Simulation summary

| Crystal | Space group | System | Functional | Remark | Result |
|---|---|---|---|---|---|
| a-GaZnO (Ga:Zn = 5:1) | - | O atom (bonded to 3 Ga; 2.62 Å from the defect) (the lower in coupling of 2 such) at interstitial H (charge -1; as H on metal; nearest metals Ga at 1.6 Å, Ga at 2.6 Å, Ga at 2.7 Å, Ga at 2.8 Å and Zn at 2.9 Å) | LAK on r²SCAN geometries | such values missed their lab check; a learned potential made the glass; usually not the lowest form at this charge; the sign means little, as η is near 1 | ¹⁷O QCC (C_Q) 3.64 MHz |
| β-Si3N4 | P6_3/m, No. 176 | defect pair of a silicon-on-nitrogen antisite and titanium substituting for silicon, charge +3, spin 1, on the N site with 3 Si at a mean 1.74 Å, about Cs symmetry, nucleus: Si with 4 N at 1.67 to 1.88 Å and 1 Si at 2.50 Å, 2.95 Å from the atom with the most spin | PBEsol on HSE06 geometries | the isotropic part lacks core polarization | isotropic hyperfine interaction with the ²⁹Si nucleus -5.16 MHz; anisotropic ²⁹Si hyperfine constant b (A∥ = a + 2b) -0.41 MHz |
| gas-phase dissociative ionization e⁻ + Se(NEtMe)2 → Se(NEtMe)⁺ + NEtMe + 2 e⁻ | - | - | r²SCAN-D4//ωB97X-D3(BJ) | not checked against measurements | thermodynamic energy threshold E_thr at 0 K 9.10 eV |
| 5-atom Zn nanocluster on the (0001) face of 4H-SiC, with one hydrogen atom bound to each outermost silicon atom | - | best structure from the search, no reaction with the substrate | DFT (PBEsol) | the same calculation in r2SCAN+rVV10 missed its lab check; a larger cell may hold a lower, longer shape | energy per atom to break the cluster up completely into isolated adatoms on the surface 0.37 eV; detachment energy of one atom to an isolated adatom 0.35 eV; E_f/atom, referenced to the bulk metal 1.17 eV; average energy per atom needed to remove all atoms of the cluster from the surface to vacuum as free atoms 0.42 eV; energy cost of dividing into two surface-bound clusters with 3 and 2 atoms 0.97 eV |
| amorphous HfO2 on monolayer WS2 | - | O atom (bonded to 3 Hf at 2.09 to 2.18 Å; 1.1 Å from the defect's centre; 1.9 Å into the amorphous HfO2 from the interface) at an O vacancy (charge +2; 1.1 Å into the amorphous HfO2 from the interface) in a stack | PBEsol ΔSCF on HSE06+D3(BJ) geometries | atoms' shifts narrowly missed their lab check; one small model of the interface; atoms move off their sites; the defect has rebonded away from its first site | O 1s core-level shift relative to the same atom in the defect-free structure 1.02 eV; initial-state O 1s binding energy shift relative to the same atom in the defect-free structure 1.05 eV; core-hole screening contribution to the O 1s shift with respect to the same atom in the absence of the defect -0.03 eV |
| β-Ga2O3 | C2/m | Fe on Ga's site next to Hf on Ga's site, charge +1, spin 5/2, on the Ga site with 6 O at a mean 2.00 Å and the Ga site with 6 O at a mean 2.00 Å, about C1 symmetry, nucleus: O with 2 Ga at 1.84 Å and 1 Fe at 1.96 Å, 1.96 Å from the atom with the most spin | HSE06 hybrid DFT | - | Fermi contact hyperfine coupling a_iso of ¹⁷O -15.6 MHz; uniaxial hyperfine constant b of the oxygen-17 nucleus (A∥ = a + 2b) -1.84 MHz; ¹⁷O CQ 5.98 MHz; asymmetry of the EFG tensor 0.14; N↑ − N↓ in the atom's Voronoi cell 0.112 electrons; local s-channel spin population (PAW-sphere projection) 0.009 electrons |
| single Hf atom adsorbed on monolayer MoTe2 | - | - | HSE06//r²SCAN+rVV10 | the same calculation in r2SCAN+rVV10 missed its lab check on barriers; the adatom is metastable, as it's lower once it enters or rearranges the surface | hopping barrier along the easiest diffusion direction 0.650 eV |
| a-InGaO (In:Ga = 1:5) | - | O atom (bonded to 3 Ga; 3.42 Å from the defect) at an O vacancy holding one H (charge -1; as H on metal; the missing O was bonded to 3 Ga; nearest metals Ga at 1.7 Å, Ga at 1.8 Å, Ga at 2.2 Å, In at 3.2 Å and Ga at 3.4 Å) | r2SCAN meta-GGA | not checked against measurements; a learned potential made the glass; metals trap two of the electrons, and in HSE06 such forms are almost never as stable as charge +1; without the cell's charged background, about 0.2 eV higher per unit of positive charge; with the core hole its sign may differ | initial-state contribution to the O 1s binding energy shift from the average over O atoms in the defect-free film -0.39 eV; initial-state O 1s core-level binding energy shift relative to the same atom in the defect-free structure -0.23 eV |